First-principles data

RhPtPd4 [C2/m], (001) surface, 8.4 Å film by DFT-r2SCAN → density of states N(E) averaged over approximately E_F ± 0.2 eV 2.138 states/eV per atom
AuAg3 [C2/m], (010) surface, 5.7 Å film by r2SCAN+D3(BJ) → density of states N(E) averaged over approximately E_F ± 0.2 eV 0.306 states/eV per atom
MgSc2Fe [P4/mmm], (110) surface, 8.8 Å film by DFT-HSE06 → density of states N(E) averaged over approximately E_F ± 0.2 eV 0.608 states/eV per atom
Au-In compound AuIn, (001)-oriented film, ≈13 Å thick, In → Ag substitution at the outermost In sites by DFT-HSE06 → density of states N(E) averaged over approximately E_F ± 0.2 eV 0.270 states/eV per atom